Calculated properties

amorphous InGaZnO4 with a low mass density of 4.75 g cm⁻³, O atom (of a hydroxyl; neighbours In at 2.06 Å (which has 4 O), In at 2.30 Å (5 O); H at 0.968 Å; 0.97 Å from the defect) at interstitial H (charge +1; as a hydroxyl; nearest metals In at 2.6 Å, In at 2.6 Å, Zn at 3.7 Å, Zn at 3.7 Å and Zn at 3.8 Å), 1 eV broadening, energy scale calibrated to ZnO's measured peak by r²SCAN with half a core hole (remark: not checked against measurements; a learned potential made the glass) => O K-edge absorption intensity at the top of peak 1 of 5 (as a cross section) 1.08 Mb, σ_peak (O K-edge, 2nd of 5 peaks) 0.87 Mb, O K-edge XAS peak height (absolute cross section, 3rd of 5 peaks) 0.96 Mb, oxygen K-edge X-ray absorption cross section at peak 4 of 5 0.62 Mb, oxygen K-edge X-ray absorption cross section at peak 5 of 5 0.66 Mb